| crystal | symmetry | functional | result |
|---|---|---|---|
| Bi2Sr2O2Se3 | C2/m | r²SCAN | mean Bader basin volume (Sr) 18.8 Å³; mean Bader basin volume (Bi) 23.8 Å³; mean Bader basin volume (O) 15.7 Å³; mean Bader basin volume (Se) 35.5 Å³ |
| Ce2SiBr2 | R-3m | r2SCAN+rVV10 | mean Bader basin volume (Ce) 22.8 Å³; mean Bader basin volume (Si) 35.2 Å³; mean Bader basin volume (Br) 39.6 Å³ |
| YCu9Ag2 | R-3m | r²SCAN | mean Bader basin volume (Y) 14.7 Å³; mean Bader basin volume (Cu) 13.0 Å³; mean Bader basin volume (Ag) 17.7 Å³ |
| Zr2Fe2Ge2C | C2/m | r²SCAN | mean Bader basin volume (Zr) 13.9 Å³; mean Bader basin volume (Fe) 11.8 Å³; mean Bader basin volume (Ge) 19.6 Å³; mean Bader basin volume (C) 12.6 Å³ |
| Hf4GaSi3 | Pmm2 | r²SCAN | mean Bader basin volume (Hf) 15.0 Å³; mean Bader basin volume (Ga) 18.7 Å³; mean Bader basin volume (Si) 19.8 Å³ |
| U2NiRbS4 | Cmcm | r²SCAN | mean Bader basin volume (Rb) 24.9 Å³; mean Bader basin volume (Ni) 13.3 Å³; mean Bader basin volume (U) 20.7 Å³; mean Bader basin volume (S) 26.6 Å³ |
| InMg2Sb2 | P-3m1 | r2SCAN+rVV10 | mean Bader basin volume (Mg) 8.0 Å³; mean Bader basin volume (In) 25.1 Å³; mean Bader basin volume (Sb) 48.5 Å³ |
| In7Au2Sr3 | R-3m | r²SCAN | mean Bader basin volume (Sr) 21.7 Å³; mean Bader basin volume (Au) 27.2 Å³; mean Bader basin volume (In) 28.7 Å³ |
| Sn2GaPt9 | P4/mmm | r²SCAN | mean Bader basin volume (Pt) 17.0 Å³; mean Bader basin volume (Ga) 10.4 Å³; mean Bader basin volume (Sn) 13.4 Å³ |
| Fe2Sr4TlO9 | Fmm2 | r2SCAN+U | mean Bader basin volume (Tl) 18.8 Å³; mean Bader basin volume (Sr) 15.9 Å³; mean Bader basin volume (Fe) 7.2 Å³; mean Bader basin volume (O) 13.6 Å³ |
| Ni8Nb | I4/mmm | r²SCAN | mean Bader basin volume (Nb) 11.8 Å³; mean Bader basin volume (Ni) 11.1 Å³ |
| K2GeBr4 | Fdd2 | r2SCAN+rVV10 | mean Bader basin volume (K) 21.5 Å³; mean Bader basin volume (Ge) 20.2 Å³; mean Bader basin volume (Br) 40.3 Å³ |